Simulation summary

r2SCAN run on Ag2Cu3F8 [No. 12] finished: distance between the nearest copper and fluorine atoms = 1.89 angstrom, distance between the nearest silver and fluorine atoms = 2.34 angstrom
r2SCAN run on Rh5Pt12Ag [C2/m] finished: shortest Pt–Pt distance = 2.69 angstrom, shortest Rh–Rh distance = 2.71 angstrom, distance between the nearest rhodium and platinum atoms = 2.73 angstrom, distance between the nearest platinum and silver atoms = 2.78 angstrom